Calculated properties

Q: What does r2SCAN-D4//ωB97X-D3(BJ) give for gaseous Co(NHSi(NH2)3)Cp (remark: a ground state's spin is unsure)?
A: The energy of the doublet relative to the quartet is -27.9 kJ/mol.